GaP [R-3m], +1% biaxial strain in the (11-20) plane by WC => hole mass (harmonic mean over directions) 0.208 m_e; vs expt.: unstrained GaP (cubic, F-43m): hole mass = 0.6 m_e